Calculated properties

| compound | symmetry | system | functional | E_vac − E_VBM [eV] |
|---|---|---|---|---|
| ZnHg2S2Se(11-20) slab | P3m1 | film 6.2 angstroms in thickness | HSE06+D4 | 6.23 |